First-principles data

1. Hg2RuBr8 in #2: r2SCAN+rVV10 shifted to the HSE06 gap linear absorption coefficient (direct transitions, 589 nm) 18 per μm, limiting efficiency of a 0.5-micrometre-thick solar cell based on the direct absorption spectrum 32.7 %
2. AgIn5Se8 in #111: HSE06 with spin–orbit coupling thermopower of the undoped material at 600 K assuming DOS-proportional scattering -926 uV/K
3. Mn2Rh2O7 in #227: r²SCAN spin-wave stiffness 517 meV Å², exchange constant A 11 pJ/m
4. GdMg in #123: r²SCAN redness (a*) 3
5. RbBaFeH6 in #216: r²SCAN n(Rb 4p) per atom summed over filled states 6.0, occupied Rb 4p band centre relative to the VBM -10.87 eV, n(Ba 5p) per atom summed over filled states 6.0, occupied Ba 5p band centre relative to the VBM -13.13 eV, n(Fe 3d) per atom summed over filled states 6.8, occupied Fe 3d band centre relative to the VBM -1.54 eV
6. AuAsAt in P-1: r2SCAN+rVV10 EFG tensor eigenvalue Vzz for Au 17.1 ×10²¹ V/m², EFG asymmetry parameter η at the Au site 0.68, unsigned quadrupole coupling constant (QCC) of Au 226 MHz, position of the highest-frequency peak in the gold NQR spectrum 121 MHz
7. orthorhombic disilicon dinitride oxide, vacancy-assisted diffusion of substitutional fluorine on nitrogen sites, q=+3: r²SCAN (remark: In r2SCAN the search met a form with two or more host atoms on other elements' sites, 2.5 eV under the path's top; Of the many placings with an O atom on a site of N, only 15 close ones were among the starts; A path along [0 1 0] comes close, and with spin polarisation could be as low, so travel needn't be confined to one direction) E_mig along [0 0 1] 5.15 eV, peak energy of the highest guest-atom jump 5.15 eV, upper bound on the 3D migration barrier 7.60 eV
8. Ni6RuGa in #69: r2SCAN with spin–orbit coupling magnetic anisotropy energy density 0.18 MJ/m³, MCA energy 0.015 meV per magnetic atom, μ₀H_a 0.78 T, hardness parameter κ 0.81, theoretical maximum energy product 69 kJ/m³
9. BaAgSe2 in P4/mmm: r2SCAN+rVV10 visible light transmittance of a 10 nm film 76 %
10. ScCrIr4Ga2 in P4/mmm: r²SCAN unsigned quadrupole coupling constant (QCC) of Cr 0.420 MHz, position of the highest-frequency peak in the chromium NQR spectrum 0.210 MHz, EFG tensor eigenvalue Vzz for Ir 14.3 ×10²¹ V/m², EFG asymmetry parameter η at the Ir site 0.03, unsigned quadrupole coupling constant (QCC) of Ir 283 MHz, position of the highest-frequency peak in the iridium NQR spectrum 141 MHz
11. Pt6AuGa in #123, gold-197 Mössbauer spectra: r²SCAN electric quadrupole splitting at the gold nucleus 0.17 mm/s, EFG tensor eigenvalue Vzz for Au 1.59 ×10²¹ V/m², EFG asymmetry parameter η at the Au site 0.00
12. KLiCuF6 in #12: r²SCAN hole effective mass along [010] 16 m_0, hole effective mass at 7° from the normal to the ab plane 38 m_0
13. Eu3Au2 in #148: r2SCAN+U Curie temp. 162 K, MFA critical temperature Tc 189 K, Curie–Weiss temperature 186 K, magnon bandwidth 20 meV, spin-wave stiffness 79 meV Å², exchange constant A 4.8 pJ/m
14. Zr2SeS3 in #12, niobium-on-zirconium substitution (Nb_Zr), crystallographic site 4i, (x, y, z) = (0.25, 0, 0.12): HSE06 E(+1/0) - E_VBM 0.86 eV, E_CBM - E(+1/0) 0.48 eV, E(0/-1) - E_VBM 1.23 eV, E_CBM - E(0/-1) 0.12 eV
15. TaRuPt2 in P4/mmm: r²SCAN EFG tensor eigenvalue Vzz for Ta 1.69 ×10²¹ V/m², unsigned quadrupole coupling constant (QCC) of Ta 130 MHz, position of the highest-frequency peak in the tantalum NQR spectrum 27.8 MHz
16. Sb2Se3 in C2/m, Sn on Sb's site, site 4i at 0.11 0 0.45: HSE06 E(+1/-1) - E_VBM 0.18 eV, E_CBM - E(+1/-1) 0.65 eV
17. Ir2MoAl in P4/mmm: r²SCAN EFG tensor eigenvalue Vzz for Ir 11.8 ×10²¹ V/m², EFG asymmetry parameter η at the Ir site 0.00, unsigned quadrupole coupling constant (QCC) of Ir 232 MHz, position of the highest-frequency peak in the iridium NQR spectrum 116 MHz
18. Ti2NbSn in Ama2: r²SCAN MFA critical temperature Tc 255 K, Curie–Weiss temperature 254 K
19. CsBiZnTe3 in #63: r2SCAN+rVV10 shifted to the HSE06 gap linear absorption coefficient (direct transitions, 589 nm) 26 per μm
20. PtCuZn in #44: r²SCAN EFG tensor eigenvalue Vzz for Pt -18.6 ×10²¹ V/m², EFG asymmetry parameter η at the Pt site 0.39
21. Ba2OTe in P4/nmm: r2SCAN with spin–orbit coupling σ/τ (undoped, 900 K) 3.2e-05 ×10¹⁸ per Ω m s
22. C28H24HgN2O2S2 in #2: r2SCAN+rVV10 EFG tensor eigenvalue Vzz for Hg -70.4 ×10²¹ V/m², EFG asymmetry parameter η at the Hg site 0.29
23. AgNiAuF6 in #163: r2SCAN+U EFG tensor eigenvalue Vzz for Ni -0.03 ×10²¹ V/m², unsigned quadrupole coupling constant (QCC) of Ni 0.118 MHz, position of the highest-frequency peak in the nickel NQR spectrum 0.059 MHz
24. HfMn3Pt12 in #123: r2SCAN with spin–orbit coupling magnetic anisotropy energy density -0.23 MJ/m³, MCA energy -0.12 meV per magnetic atom